Simulation summary

According to RPA@r²SCAN, rhombohedral Hf2InC in R3m has a formation energy per atom of -0.7 eV per atom.
According to MACE-MPA-0+D3(BJ) (machine-learned potential), Al8P5Sb3 in Pm (+1.5% biaxial strain in the (010) plane) (remark: without LO-TO splitting) has a highest Γ-point phonon frequency of 414 cm-1.
According to HSE06, cubic ScTiMo4 in F-43m has a formation energy per atom of 0.0 eV per atom.
At the PET-MAD-S 1.6 (machine-learned potential) level, orthorhombic InGaB2As4 in Amm2 shows a lowest ω_opt(Γ) (< 0 if imaginary) of 59.10 cm-1.
At the r2SCAN level, tetragonal AuGaSe2 in P42/m (-1% biaxial strain in the (110) plane) shows a volume per atom of 30 Å³ per atom.
At the r2SCAN level, trigonal NaGeO6I in P312 (-2% biaxial strain in the (0001) plane) shows a strain energy E_s of 10.93 meV atom⁻¹ and a direction-averaged in-plane stress σ_ip (positive for tension) of -7.175 GPa.
At the PBEsol level, magnesiocoulsonite (MgV2O4) (+2% biaxial strain in the (001) plane) (remark: not the ground state) shows a magnetic moment of 0.6 Bohr magnetons per atom.
According to r²SCAN+rVV10, orthorhombic TaNbN2 in Amm2 (remark: doubtful: the pseudopotential, basis or grid may have caused an error) has a volume per atom of 11 Å³ per atom.